First-principles data

| crystal | symmetry | system | functional | result |
|---|---|---|---|---|
| Ru-Pt-Ni compound RuPt3Ni2 | C2/m | - | SevenNet-0 (machine-learned potential) | bulk modulus 253 GPa |
| lithium tantalum niobium oxide Li2TaNbO6 | R3 | - | PET-OMAD-S (machine-learned potential) | volume 10.5 Å³/atom |
| zinc-blende HgSe(110) surface | F-43m | 8.7 Å slab | PET-OMAD-S (machine-learned potential) | surface energy 0.17 J/m2 |
| NbTa2CN2 | P1 | V_{Nb}^0 center, cell size N_atoms = 36 | PBE | mean outward shift of the defect site's first shell of neighbours 0.078 Å; largest shift of a host atom 0.129 Å |